GaN (gallium nitride), Re-on-Ga substitution, charge +3, spin 1/2, about Cs symmetry, nucleus: N with 1 Re at 1.86 Å and 3 Ga at 2.06 to 2.14 Å, 1.86 Å from the atom with the most spin / PBEsol on HSE06 geometries (remark: the sign means little, as η is near 1) / e²Qq/h (¹⁴N): -0.33 MHz